DFT results

polar orthorhombic (Pca21) Hf0.5Zr0.5O2 with Al on 6.25% of the cation sites and compensating vacancies on 1.56% of the O sites ((001) film at -2% biaxial strain, one quasi-random Hf15Zr15Al2O63 cell, uniform polarization reversal with the polar and spacer layers swapping roles) was studied in PBEsol (remark: not checked against measurements), where its transition-state energy for polarization switching, relative to the initial polar state equals 38.8 meV per formula unit, its energy of the polarization-reversed state with respect to the starting state, for a fixed dopant arrangement equals 30.3 meV per formula unit and its spontaneous polarisation along c, taken as half the switched charge equals 48.1 μC cm⁻². Within LDA, polar orthorhombic (Pca21) HfO2 with Ce on 6.25% of the cation sites ((001) film at -3% biaxial strain, one quasi-random Hf30Ce2O64 cell, uniform polarization reversal through the tetragonal structure) (remark: not checked against measurements) is found to have a transition-state energy for polarization switching, relative to the initial polar state of 61.2 meV per formula unit, an energy of the polarization-reversed state with respect to the starting state, for a fixed dopant arrangement of 3.3 meV per formula unit and a spontaneous polarisation along c, taken as half the switched charge of 61.4 μC cm⁻². wurtzite GaN with Zn on 8.33% of the cation sites and Ta on 4.17% of the cation sites (stress-free, one quasi-random Ga42Zn4Ta2N48 cell, uniform polarization reversal through the layered hexagonal structure) was studied in LDA (remark: not checked against measurements), where its transition-state energy for polarization switching, relative to the initial polar state equals 409.9 meV per formula unit, its energy of the polarization-reversed state with respect to the starting state, for a fixed dopant arrangement equals 2.1 meV per formula unit and its spontaneous polarisation along c, taken as half the switched charge equals 134.7 μC cm⁻². Within LDA, HfO2:(In,Ta) in the polar Pca2₁ phase, on 6.25% and 6.25% of cation sites respectively (σ = 0, Hf28In2Ta2O64 SQS (one configuration), lowest path found for P reversal of 32 f.u., no constraint on the path) (remark: not checked against measurements) is found to have a transition-state energy for polarization switching, relative to the initial polar state of 56.5 meV per formula unit.